Simulation summary

- amorphous InGaZnO_x (In/Ga/Zn molar ratio 1/3/2), Ga atom (bonded to 4 O; 3.15 Å from the defect) at an O vacancy holding two H (charge 0; as two H on metals; the missing O was bonded to 2 Ga and 1 Zn; nearest metals Ga at 1.9 Å, Ga at 2.0 Å, Zn at 2.2 Å, Ga at 3.1 Å and Ga at 3.2 Å): r2SCAN (remark: such values missed their lab check; a learned potential made the glass) quadrupole coupling C_Q of ⁷¹Ga -9.0 MHz, field-gradient asymmetry η 0.61
- rutile TiO2 supercell (8 formula units) with 1 Lu substituting for Ti and 1 F for O, Imm2 symmetry, lowest in energy of the configurations tested, zero-stress cell, axes as in ideal rutile (a ≤ b), single domain at constant strain and 0 K: PBEsol (remark: the same calculation in r2SCAN+rVV10 missed its lab check; undoped rutile TiO2 comes out much too soft) lowest principal static permittivity 66.4, middle principal static permittivity 90.8, highest principal static permittivity 134
- α-Al2O3 [R-3c], interstitial Fe, charge +2, no free-carrier scattering, averaged over directions: PBEsol (partly with r2SCAN force constants) + T-matrix and Boltzmann transport (remark: the same calculation in r2SCAN missed its lab check on dopants that give free carriers; the defect's scattering is probably a little low) lattice thermal conductivity at 300 K (1e17 defects/cm³) 36.5 W/(m K), lattice thermal conductivity at 300 K (1e18 defects/cm³) 36.3 W/(m K), lattice thermal conductivity at 300 K (1e19 defects/cm³) 35.3 W/(m K), lattice thermal conductivity at 300 K (1e20 defects/cm³) 28.8 W/(m K), lattice thermal conductivity at 300 K (1e21 defects/cm³) 15.4 W/(m K)
- hydroxylated (101) surface of α-cristobalite SiO2, 4.9 OH nm⁻², all single silanols, reaction Zr-O-H* + HfCl4 → Zr-O-HfCl3* + HCl (next cycle's ligand exchange; following O-H* + ZrCl4 → O-ZrCl3* + HCl and then O-ZrCl3* + H2O → O-ZrCl2(OH)* + HCl and then O-ZrCl2(OH)* + H2O → O-ZrCl(OH)2* + HCl and then O-ZrCl(OH)2* + H2O → O-Zr(OH)3* + HCl; the grafted Zr is bonded to one O and one OH of the surface), in-plane supercell area 1.63 nm²: RPBE//r2SCAN+rVV10 (remark: r2SCAN+rVV10 missed its lab check on barriers; a lower path may exist) activation barrier (from the adsorbed state) 1.09 eV, transition-state energy (relative to the separated reactants) 0.38 eV, reverse barrier (from the adsorbed products) 0.06 eV, overall barrier (largest rise from any state to a later one, desorption included) 1.09 eV
- Sn at the (10-11)[1-210] symmetric tilt grain boundary in hcp Ru, 1.52 solute atoms per nm²: RPBE (remark: the same calculation in r2SCAN missed its lab check) segregation energy from its most stable site in bulk Ru (negative if bound) (most stable site) -0.23 eV
- Hf in place of one Mo atom 2.1 Å below the Mo(110) surface: BEEF-vdW on rescaled rev-vdW-DF2 geometries (remark: the same calculation in rev-vdW-DF2 missed its lab check on pure metals) substitution energy (Hf taken from solid Hf, Mo returned to solid Mo) -0.40 eV, segregation energy (from the like site 4.4 Å deep, negative if this site is favored) 0.07 eV
- elementary step AlH(CH3)2F* + IrF5* → Al(CH3)2F* + IrHF5* on Al/Ir-terminated IrAl(110): r2SCAN+rVV10//rev-vdW-DF2 (remark: this method puts whole depositions too far uphill; a bond is so stretched that an adsorbate may be little more than its pieces) reaction energy (each species adsorbed separately) 0.97 eV
- InMe3 adsorbed on GaN(0001), with NH2 on three in four of the top Ga atoms and NH3 on the rest, coverage 0.95 × 10¹⁴ cm⁻², molecular state: r2SCAN+rVV10 (remark: the slab has an unscreened polarization field) deformation energy of the surface 0.17 eV, deformation energy of the adsorbate 0.19 eV, interaction energy of the deformed adsorbate and surface -1.25 eV, nonlocal dispersion term of the adsorption energy -0.38 eV
- bare Pt(111), tricarbonyl(trimethylenemethane)ruthenium adsorbed on a full inhibitor layer of acetylacetone (enol) (bound by Hacac → C5H7O2* + ½ H2; 2.4 per nm²), 1.67 nm² cell, gas at 10 Pa: transition-state theory on rev-vdW-DF2//r2SCAN+rVV10 (remark: not checked against measurements; with estimated vibrations) log10 of the equilibrium fractional coverage by the intact molecule, ignoring reactions (250 °C) -9.0
- gaseous SiH2ISiH2I: ωB97X-D3(BJ) dipole moment 0.00 D
- pristine Cu(111), Cl atom (bonded to 3 Cu of the surface) of reacted SiCl4 (split into Cl3Si (on Cu) and Cl (on Cu)), adsorbed at a surface density of 1.14 × 10¹⁴ per cm²: RPBE ΔSCF on r2SCAN+rVV10 geometries (remark: its lab check passed, but had no case like this; other products may be lower) core-level Cl 2p3/2 binding energy (from the Fermi level, calibrated to one measured line) 198.38 eV
- a-Si3N4 with 4.3 NH2/nm² and 4.3 NH/nm², etch step (*N)2SiF2 + HF(g) → (*N)SiF3 + *NH (HF breaking the Si-N back bond, with a neighbouring group of the surface as the proton's relay; once the site has reacted with 1 HF; the site also has a dative bond to *NH), at the Si that starts bonded to F at 1.64, F at 1.68, N at 1.86, N at 1.96 and N at 1.97 Å, whose 1.86 Å bond breaks, 1.16 nm² cell: transition-state theory on HSE06-D3(BJ)//r2SCAN+rVV10 (remark: r2SCAN+rVV10 missed its lab check on barriers; its edge-sharing tetrahedra may be unusually reactive; one patch of a glass that a learned potential made; one site of one small amorphous model; the surface is metastable, as it has a lower form) log10 of the rate of crossing the barrier in s⁻¹ (from the gas at 1 Torr, per free site, 250 °C) -1.7, log10 of the rate of crossing the barrier in s⁻¹ (from the gas at 1 Torr, per free site, 600 °C) 0.0, log10 of the rate constant of crossing the barrier in s⁻¹ (from the adsorbed state, 25 °C) -9.6, log10 of the rate constant of crossing the barrier in s⁻¹ (from the adsorbed state, 250 °C) 0.0, log10 of the rate constant of crossing the barrier in s⁻¹ (from the adsorbed state, 600 °C) 5.1